When the reaction Fe(CO)2* + 2 Cl* → Fe vacancy + FeCl2(CO)2(g) at a top Fe atom (originally bonded to 5 Cl) on FeCl$_{2}$(10$\bar{1}$4) surface (1.50 nm² surface cell) is calculated with r2SCAN+rVV10 (remark: not checked against measurements; includes a rearrangement of the surface; the vacancy's form may be peculiar to r2SCAN+rVV10), the desorption energy of the volatile etch product is 1.29 eV.